DFT results

MgO in Fm-3m, Sc on Mg's site next to Ti on Mg's site, charge +1, spin 1, about C2v symmetry, nucleus: Sc with 6 O at 2.10 to 2.13 Å, part of the defect, 2.88 Å from the atom with the most spin by r2SCAN on HSE06 geometries (remark: not checked against measurements) => ⁴⁵Sc quadrupolar coupling constant CQ -2.79 MHz
ordered Hf0.5Zr0.5O2 in Pc, Ta–Sc defect pair (Ta_{Hf}–Sc_{Hf}), polar orthorhombic phase, Hf and Zr in alternate (001) planes, charge +1, spin 1/2, about C1 symmetry, nucleus: Sc with 7 O at 2.11 to 2.42 Å, part of the defect, 2.16 Å from the atom with the most spin by PBEsol on HSE06 geometries (remark: not checked against measurements) => ⁴⁵Sc quadrupolar coupling constant CQ -13.6 MHz